DFT results

| formula | space group | case | theory | remark | result | experimental value |
|---|---|---|---|---|---|---|
| ordered Ge0.25Si0.75 | R-3 | +1% strain along the [0001] axis, no transverse cell relaxation | SCAN | - | density of states within about 0.2 eV of the Fermi level 0.058 states/eV per atom | - |
| Mg4RhPd | P4/mmm | - | GGA-PBEsol | - | density of states within about 0.2 eV of the Fermi level 0.353 states/eV per atom; shear modulus (Hill average) 37.74 GPa; Young's modulus (Hill average) 95.25 GPa; elastic constant C11 116.7 GPa; elastic constant C12 69.29 GPa; elastic constant C13 53.18 GPa | - |
| Ta3Ir2In3 | P-62m | - | r²SCAN | - | density of states within about 0.2 eV of the Fermi level 0.526 states/eV per atom | - |
| ordered ScAl0.25Ga0.75 | Cm | under 5 GPa | r²SCAN | - | density of states within about 0.2 eV of the Fermi level 0.863 states/eV per atom | - |
| Ta5Pt2 | I4/mmm | - | GGA-PBEsol | - | density of states within about 0.2 eV of the Fermi level 0.844 states/eV per atom; shear modulus (Hill average) 78.42 GPa; Young's modulus (Hill average) 211.2 GPa; elastic constant C11 291.8 GPa; elastic constant C12 200.6 GPa; elastic constant C13 190.5 GPa | - |
| LaGeAl3 | I4mm | - | HSE | - | density of states within about 0.2 eV of the Fermi level 0.259 states/eV per atom | - |
| Hf3In2Al | P4/mmm | - | r²SCAN | - | density of states within about 0.2 eV of the Fermi level 0.570 states/eV per atom; Drude plasma energy (mean over directions) 4.894 eV; Drude plasma energy (in the basal plane) 5.615 eV; Drude plasma energy (along c) 2.966 eV; resistivity times mean free path, ρλ (mean over directions) 12.52 10⁻¹⁶ Ω m²; resistivity times mean free path, ρλ (in the basal plane) 9.516 10⁻¹⁶ Ω m² | - |
| ZrNb2CN2 | I4/mmm | - | r2SCAN+D3(BJ)+SOC | - | density of states within about 0.2 eV of the Fermi level 0.377 states/eV per atom | - |
| TiPd2 | I4/mmm | - | HSE | - | density of states within about 0.2 eV of the Fermi level 0.465 states/eV per atom; mean Fermi velocity 3.897 10⁵ m/s | - |
| CrMo3Ru2 | R-3m | - | r²SCAN | doubtful | density of states within about 0.2 eV of the Fermi level 0.625 states/eV per atom | - |
| Cd3IrAu2 | P4/mmm | using the Mg3IrAu2 cell parameters | DFT-LDA | - | density of states within about 0.2 eV of the Fermi level 0.269 states/eV per atom | - |
| Ga5As2Sb3 | R3m | - | rMS-RPBEl | - | density of states within about 0.2 eV of the Fermi level 0.028 states/eV per atom | - |
| K | Im-3m | +2% biaxial strain in the (001) plane | optPBE-vdW | - | density of states within about 0.2 eV of the Fermi level 0.747 states/eV per atom; mean Fermi velocity 8.246 10⁵ m/s; Drude plasma energy (mean over directions) 4.215 eV; Drude plasma energy (in the basal plane) 4.216 eV; Drude plasma energy (along c) 4.211 eV; resistivity times mean free path, ρλ (mean over directions) 21.91 10⁻¹⁶ Ω m² | unstrained K (Im-3m): plasma energy = 3.84 eV (300 K, extrapolated from infrared, Drude fit from infrared), plasma energy = 3.9 eV |
| Y2SiS | I41/amd | - | SCAN+rVV10 | - | density of states within about 0.2 eV of the Fermi level 0.169 states/eV per atom | - |
| W3MoRu2 | P4/mmm | on the lattice of Nb3MoRu2 | TM | - | density of states within about 0.2 eV of the Fermi level 1.472 states/eV per atom | - |
| CaPd2Sb | R-3m | using the SrPd2Sb cell parameters | r²SCAN | - | density of states within about 0.2 eV of the Fermi level 0.409 states/eV per atom; mean Fermi velocity 6.507 10⁵ m/s; Drude plasma energy (mean over directions) 4.894 eV; Drude plasma energy (in the basal plane) 5.868 eV; Drude plasma energy (along c) 1.726 eV; resistivity times mean free path, ρλ (mean over directions) 16.50 10⁻¹⁶ Ω m² | - |
| BaRh2GeAs | I4mm | (001) biaxial strain, ε = -1.5% | r2SCAN+SOC | - | density of states within about 0.2 eV of the Fermi level 0.393 states/eV per atom; energy relative to the unstrained cell 4.841 meV/atom; mean in-plane stress, positive in tension -2.426 GPa | - |
| WMoSiGe3 | Amm2 | - | DFT-LDA | - | density of states within about 0.2 eV of the Fermi level 0.207 states/eV per atom | - |
| HfMoCN | Pmn21 | - | BEEF-vdW | - | density of states within about 0.2 eV of the Fermi level 0.553 states/eV per atom | - |
| TiZrGe | P4/nmm | - | HSE | doubtful: the average over energy may be far from the value at the Fermi level itself, and can even change the other way | density of states within about 0.2 eV of the Fermi level 0.594 states/eV per atom | - |
| ZrAuZn | I4mm | - | MS-B86bl | - | density of states within about 0.2 eV of the Fermi level 0.782 states/eV per atom; mean Fermi velocity 4.334 10⁵ m/s | - |
| In2Al2NSb3 | P3m1 | - | HSEsol | - | density of states within about 0.2 eV of the Fermi level 0.103 states/eV per atom | - |
| SrRuNi | Imma | - | SCAN | - | density of states within about 0.2 eV of the Fermi level 0.891 states/eV per atom | - |
| Ti2Te | P63/mmc | - | DFT-LDA | - | density of states within about 0.2 eV of the Fermi level 0.642 states/eV per atom | - |